Simulation summary

the reaction of the silicon oxynitride model cluster Si(OSiH3)2(NH2)-NHSiH3 with aqueous F⁻ to break the Si–N bond (associative attack at 1 molar etchant, with 3 more water molecules included explicitly) was studied in PBE0-D3(BJ)/SMD//B3LYP-D4 (remark: this method missed its lab check), where its Int3 adduct free energy vs. free reactants (25 °C) equals 35.6 kJ/mol, its G_rel of the 4th intermediate (adduct, 25 °C, separated reactants as reference) equals 53.2 kJ/mol, its G_rel of the 5th intermediate (adduct, T = 25 °C, referenced to separated reactants) equals 64.9 kJ/mol, its relative free energy of TS6 (Si-N scission, 25 °C, isolated reactants = 0) equals 67.9 kJ/mol and its Gibbs free energy change from the separated reactants to the product complex at 25 °C equals 12.7 kJ/mol. the H3O⁺-assisted cleavage of the Si–N bond of Si(NH2)3-NHSiH3 (a Si3N4 model cluster) by HF in water (reactants plus 3 explicit H2O, preformed etchant complex conc. 1 M, associative mechanism) was studied in PBE0-D3(BJ)/SMD//B3LYP-D4 (remark: this method missed its lab check), where its Int3 adduct free energy vs. free reactants (25 °C) equals -151.5 kJ/mol, its G_rel of the 4th intermediate (adduct, 25 °C, separated reactants as reference) equals -111.1 kJ/mol, its free energy ΔG at 25 °C of transition state 5 (transfer of hydrogen) relative to the free reactants equals -107.7 kJ/mol, its G_rel of the 5th intermediate (adduct, T = 25 °C, referenced to separated reactants) equals -111.9 kJ/mol, its relative free energy of TS6 (Si-N scission, 25 °C, isolated reactants = 0) equals -95.7 kJ/mol and its Gibbs free energy change from the separated reactants to the product complex at 25 °C equals -187.2 kJ/mol. the H3PO4-induced splitting of the Si–N bond in a water-solvated silicon nitride cluster (Si(NH2)2F-N(SiH3)2) (associative attack at 1 molar etchant, with 3 more water molecules included explicitly) was studied in ωB97M-V/C-PCM//B3LYP-D4 (remark: this method missed its lab check), where its Int3 adduct free energy vs. free reactants (25 °C) equals -43.0 kJ/mol, its G_rel of the 4th intermediate (adduct, 25 °C, separated reactants as reference) equals -70.8 kJ/mol, its G(TS5) − G(separated reactants) at 25 °C for the step with 2 H transfers equals -15.1 kJ/mol, its G_rel of the 5th intermediate (adduct, T = 25 °C, referenced to separated reactants) equals -54.6 kJ/mol, its relative free energy of TS6 (Si-N scission, 25 °C, isolated reactants = 0) equals -34.3 kJ/mol and its Gibbs free energy change from the separated reactants to the product complex at 25 °C equals -73.2 kJ/mol. Within r²SCAN-D4/SMD//B3LYP-D4, Si–N bond cleavage in the silicon nitride cluster model SiF3-N(SiH3)2 by two HF molecules in aqueous solution (reactants plus 3 explicit H2O, preformed etchant complex conc. 1 M, associative mechanism) (remark: this method missed its lab check) is found to have an Int3 adduct free energy vs. free reactants (25 °C) of -23.4 kJ/mol, a Gibbs energy of the fourth transition state relative to the separated reactants (Si-N breaks and 2 H transfers, 25 °C) of -6.1 kJ/mol and a Gibbs free energy change from the separated reactants to the product complex at 25 °C of -59.3 kJ/mol. the aqueous cleavage of the Hf-N bond of Hf(NH2)3-NHHf(NH2)3 (a cluster model of a nitrogen-rich nitride of Hf) by H3PO4 (3 further explicit waters, etchant at 1 mol/L, a path on which the metal first binds the new group) was studied in PBE0-D3(BJ)/SMD//B3LYP-D4 (remark: this method missed its lab check; includes the metal's uptake of water; the metal may hold too few waters; forms with a further bridge, which can be much lower, were left out), where its Gibbs free energy of the third intermediate (bond intact, new non-water ligand on the metal) relative to the separated reactants at 25 °C equals -580.2 kJ/mol, its Gibbs free energy of the fourth transition state (H transfer) relative to the separated reactants at 25 °C equals -554.0 kJ/mol, its Gibbs energy of the fourth intermediate relative to the separated reactants (with the bond whole and a new group other than water on the metal, 25 °C) equals -558.1 kJ/mol, its Gibbs energy at 25 °C of the fifth transition state, in which the hafnium–nitrogen bond breaks, measured from the separate reactants equals -506.7 kJ/mol and its Gibbs free energy change from the separated reactants to the product complex at 25 °C equals -538.8 kJ/mol. Within PBE0-D3(BJ)/SMD//B3LYP-D4, the NH3-induced splitting of the Si–N bond in a water-solvated silicon nitride cluster (Si(NHSiH3)2F-NHSiH3) (associative attack at 1 molar etchant, with 3 more water molecules included explicitly) (remark: this method missed its lab check) is found to have an Int3 adduct free energy vs. free reactants (25 °C) of 57.1 kJ/mol, a Gibbs free energy change at 25 °C on going from the separated reactants to transition state 4 (breaking of the Si-N bond) of 73.3 kJ/mol and a Gibbs free energy change from the separated reactants to the product complex at 25 °C of 5.6 kJ/mol. the rupture of the Si–N bond of Si(NH2)2F-NHSiH3 (a molecular model of silicon nitride) by the HF2⁻ anion together with the NH4⁺ cation in water (reactants plus 3 explicit H2O, preformed etchant complex conc. 1 M, associative mechanism) was studied in ωB97M-V/C-PCM//B3LYP-D4 (remark: this method missed its lab check), where its Int3 adduct free energy vs. free reactants (25 °C) equals -68.0 kJ/mol, its Gibbs free energy of the fourth transition state (H transfer) relative to the separated reactants at 25 °C equals -9.9 kJ/mol, its G_rel of the 4th intermediate (adduct, 25 °C, separated reactants as reference) equals -14.5 kJ/mol, its free energy ΔG at 25 °C of transition state 5 (transfer of hydrogen) relative to the free reactants equals -12.3 kJ/mol, its G_rel of the 5th intermediate (adduct, T = 25 °C, referenced to separated reactants) equals -31.1 kJ/mol and its relative free energy of TS6 (Si-N scission, 25 °C, isolated reactants = 0) equals -9.3 kJ/mol. Within PBE0-D3(BJ)/SMD//B3LYP-D4, water attack on cluster-modeled SiO2 (SiF3-OSi(OSiH3)3) with Si-O bond rupture in aqueous solution (microsolvated by 3 additional waters, in pure water, associative channel) (remark: this method missed its lab check) is found to have an Int3 adduct free energy vs. free reactants (25 °C) of 17.8 kJ/mol, a Gibbs free energy change at 25 °C on going from the separated reactants to transition state 4 (breaking of the Si-O bond) of 33.7 kJ/mol and a Gibbs free energy change from the separated reactants to the product complex at 25 °C of 21.3 kJ/mol. the aqueous cleavage of the Si-N bond of Si(NH2)3-N(SiH3)2 (a cluster model of silicon nitride) by water (helped by HF) (3 further explicit waters, etchant at 1 mol/L, associative path) was studied in ωB97M-V/C-PCM//B3LYP-D4 (remark: this method missed its lab check), where its Int3 adduct free energy vs. free reactants (25 °C) equals -49.3 kJ/mol, its G_rel (TS4, Si-O formation, 25 °C, zero at separated reactants) equals 25.7 kJ/mol, its G_rel of the 4th intermediate (adduct, 25 °C, separated reactants as reference) equals 1.0 kJ/mol, its G(TS5) − G(separated reactants) at 25 °C for the step with 2 H transfers equals 11.4 kJ/mol, its G_rel of the 5th intermediate (adduct, T = 25 °C, referenced to separated reactants) equals -63.8 kJ/mol and its Gibbs energy of the sixth transition state relative to the separated reactants (2 H transfers, 25 °C) equals 30.2 kJ/mol. the aqueous silicon nitride etch step in which water breaks the Si-N bond of the model cluster Si(NH2)3-NHSiH3 with the help of ethylene diamine (associative attack at 1 molar etchant, with 3 more water molecules included explicitly) was studied in r²SCAN-D4/SMD//B3LYP-D4 (remark: this method missed its lab check), where its Int3 adduct free energy vs. free reactants (25 °C) equals -10.2 kJ/mol, its Gibbs free energy of the fourth transition state (H transfer) relative to the separated reactants at 25 °C equals 44.4 kJ/mol, its G_rel of the 4th intermediate (adduct, 25 °C, separated reactants as reference) equals 41.0 kJ/mol, its G_rel of the 5th intermediate (adduct, T = 25 °C, referenced to separated reactants) equals 18.7 kJ/mol, its relative free energy of TS6 (Si-N scission, 25 °C, isolated reactants = 0) equals 29.3 kJ/mol and its Gibbs free energy change from the separated reactants to the product complex at 25 °C equals -20.4 kJ/mol. the aqueous cleavage of the Si-N bond of Si(NH2)(OH)2-NHSiH3 (a cluster model of silicon nitride) by water (helped by H3PO4) (3 further explicit waters, etchant at 1 mol/L, associative path) was studied in ωB97M-V/C-PCM//B3LYP-D4 (remark: this method missed its lab check), where its Int3 adduct free energy vs. free reactants (25 °C) equals -12.7 kJ/mol, its Gibbs free energy change at 25 °C on going from the separated reactants to transition state 4 (breaking of the Si-N bond) equals 1.4 kJ/mol and its Gibbs free energy change from the separated reactants to the product complex at 25 °C equals -47.9 kJ/mol. Within r²SCAN-D4/SMD//B3LYP-D4, Ge–O bond cleavage by aqueous F⁻ in Ge(OH)2F-OSiH3 (a cluster model of SiGe oxide) (associative attack at 1 molar etchant, with 3 more water molecules included explicitly) (remark: this method missed its lab check) is found to have an Int3 adduct free energy vs. free reactants (25 °C) of 6.0 kJ/mol, a Gibbs free energy change at 25 °C on going from the separated reactants to transition state 4 (breaking of the Ge-O bond) of 9.7 kJ/mol and a Gibbs free energy change from the separated reactants to the product complex at 25 °C of -22.9 kJ/mol.